Calculated properties

Si₂Cl₆* dissociation to SiCl₂SiCl₃* + Cl* on the Co/Si termination of CoSi(100), EtCp-precovered at 1.9 nm⁻², surface cell area 1.56 nm²; RPBE//rev-vdW-DF2 (remark: the clean surface's cell may differ in width); ETS(covered) − ETS(clean), both relative to the gas phase 0.48 eV
the reaction Rh(Me-amd)(CO)2* → Rh(CO)2* + Me-amd* on Rh(111) precovered with 10.2 O per nm², 1.57 nm² cell, Me-amd: N,N'-dimethylacetamidinate; rev-vdW-DF2 (remark: this method missed its lab check on clean surfaces' barriers; DFT didn't follow the whole path; it binds differently on the clean surface); ETS(covered) − ETS(clean), both relative to the gas phase 2.52 eV
Ni(iPr-amd)2* → Ni(CH₃CH(CH₂)NC(CH₃)NCH(CH₃)CH₃)(iPr-amd)* + H* on Al/Ni-terminated NiAl(110) with 4.9 C₂H₅ per nm² preadsorbed, 1.64 nm² cell, iPr-amd: N,N'-diisopropylacetamidinate; rev-vdW-DF2 (remark: this method missed its lab check on clean surfaces' barriers; the barrier may be too high, as the path starts above the reactants' lowest state; the clean surface was searched harder than the layer; it binds differently on the clean surface); ETS(covered) − ETS(clean), both relative to the gas phase 2.39 eV
SiH₂I₂* dissociation into SiH₂I* and I* on Si-terminated Mo₃Si(110) with 8.9 preadsorbed Cl atoms per nm², surface cell area 1.35 nm²; rev-vdW-DF2 (remark: this method missed its lab check on clean surfaces' barriers; the layer rearranges into a higher form than its reference, and a lower one may exist; it binds differently on the clean surface); ETS(covered) − ETS(clean), both relative to the gas phase 4.25 eV
(CH₃)₃CNH₂(a) → CH₃C(CH₂)(CH₃)NH₂(a) + H(a) on Ir(111) precovered with 1.9 hexafluoroacetylacetonato ligands/nm², 1.61 nm² cell, hfac: hexafluoroacetylacetonate; RPBE//rev-vdW-DF2 (remark: the clean surface's cell may differ in width); ETS(covered) − ETS(clean), both relative to the gas phase 0.53 eV
reaction SiH₄* → SiH₃* + H* on Si-terminated TaSi₂(101̄2) precovered with 7.9 CH₃ per nm², surface cell area 1.53 nm²; r²SCAN+rVV10//rev-vdW-DF2 (remark: the same calculation in rev-vdW-DF2 missed its lab check on clean surfaces' barriers; the layer has a lower arrangement that the search missed; the surface itself rearranges; the layer rearranges into a higher form than its reference, and a lower one may exist); ETS(covered) − ETS(clean), both relative to the gas phase 0.03 eV
reaction TiCpCl3* → TiCl3* + (Cp)* on Si-terminated C54-TiSi2(111) precovered with 17.6 Ti per nm², surface cell area 1.36 nm²; rev-vdW-DF2 (remark: this method missed its lab check on clean surfaces' barriers; DFT didn't follow the whole path; it binds differently on the clean surface); ETS(covered) − ETS(clean), both relative to the gas phase -4.20 eV
(CH₃)₃CN-elimination step of adsorbed Mo((CH₃)₃CN)2(N(CH₃)₂)2 on Mo(321) at an B areal density of 16.2 nm⁻², yielding Mo((CH₃)₃CN)(N(CH₃)₂)2* and (CH₃)₃CN*, surface cell area 1.67 nm²; optB88-vdW//rev-vdW-DF2 (remark: the same calculation in rev-vdW-DF2 missed its lab check on clean surfaces' barriers; the barrier may be far too high, as the path may not begin at the reactant's lowest pose; the surface itself rearranges; only an estimate, as no saddle converged; the clean surface's value is doubtful); ETS(covered) − ETS(clean), both relative to the gas phase 0.83 eV
Si₃H₈* + F* → SiH₃SiH₂SiH₂* + HF* at the Si-terminated (101̄2) facet of NbSi₂ with 16.3 F per nm² already preadsorbed, surface cell area 1.53 nm²; rev-vdW-DF2 (remark: this method missed its lab check on clean surfaces' barriers; the layer has a lower arrangement that the search missed; the surface itself rearranges; the layer rearranges into a lower form than its reference; may include a further rebuilding of the surface; it binds differently on the clean surface; the clean surface's value is doubtful); ETS(covered) − ETS(clean), both relative to the gas phase 1.68 eV
the reaction CH3OH* → CH3O* + H* on Ru(0001) precovered with 2.5 acac per nm², 1.59 nm² cell, acac: acetylacetonate; rev-vdW-DF2 (remark: this method missed its lab check on clean surfaces' barriers; the clean surface's cell may differ in width); ETS(covered) − ETS(clean), both relative to the gas phase -0.21 eV
surface reaction Al(CH₃)₂Cl(ads) → Al(CH₃)₂(ads) + Cl(ads) on Al/Ir-terminated IrAl(110) initially covered with CH₂CHCH₂ at 2.9 per nm², surface cell area 1.02 nm²; optB88-vdW//rev-vdW-DF2 (remark: the same calculation in rev-vdW-DF2 missed its lab check on clean surfaces' barriers; the layer rearranges into a higher form than its reference, and a lower one may exist; the clean surface's value is doubtful); ETS(covered) − ETS(clean), both relative to the gas phase 0.81 eV
the reaction Ni(CH2CHCH2)(Cp)* → Ni(Cp)* + CH2CHCH2* on Si-terminated NiSi2(111) precovered with 7.8 Cl per nm², 1.15 nm² cell; rev-vdW-DF2 (remark: this method missed its lab check on clean surfaces' barriers; the surface itself rearranges; the layer rearranges into a higher form than its reference, and a lower one may exist; it binds differently on the clean surface); ETS(covered) − ETS(clean), both relative to the gas phase 2.56 eV
dissociation of adsorbed SiH₂Cl₂ into adsorbed SiHCl₂ and adsorbed H on the Si-terminated (111) surface of CoSi₂ precovered with 4.0 cyclopentadienyl (Cp) per nm², surface cell area 1.49 nm²; RPBE//rev-vdW-DF2 (remark: the layer has a lower arrangement that the search missed; the layer rearranges into a higher form than its reference, and a lower one may exist; the clean surface's cell may differ in width; the clean surface's value is doubtful); ETS(covered) − ETS(clean), both relative to the gas phase 1.44 eV
reaction TiCpCl3* → TiCl3* + (Cp)* on Al-terminated Al3Ti(110) precovered with 17.1 Al per nm², surface cell area 1.4 nm²; r²SCAN+rVV10//rev-vdW-DF2 (remark: the same calculation in rev-vdW-DF2 missed its lab check on clean surfaces' barriers; the barrier may be too high, as the path starts above the reactants' lowest state; DFT didn't follow the whole path; the clean surface's value is doubtful; it binds differently on the clean surface); ETS(covered) − ETS(clean), both relative to the gas phase 1.06 eV
reaction H2* → 2 H* on Al-terminated Al3Ta(110) precovered with 3.6 N(CH3)2 per nm², surface cell area 1.4 nm²; r²SCAN+rVV10//rev-vdW-DF2 (remark: the same calculation in rev-vdW-DF2 missed its lab check on clean surfaces' barriers; the saddle is mainly another motion than the bond's breaking; it binds differently on the clean surface); ETS(covered) − ETS(clean), both relative to the gas phase -0.13 eV
WO₂Cl(ads) → WO₂(ads) + Cl(ads) on WSi₂(112) (tetragonal, Si termination, O precoverage 12.9 nm⁻²), surface cell area 1.24 nm²; r²SCAN+rVV10//rev-vdW-DF2 (remark: the same calculation in rev-vdW-DF2 missed its lab check on clean surfaces' barriers; the saddle has no imaginary mode on a rigid slab; the surface itself rearranges; the layer rearranges into a higher form than its reference, and a lower one may exist; may include a further rebuilding of the surface); ETS(covered) − ETS(clean), both relative to the gas phase 1.12 eV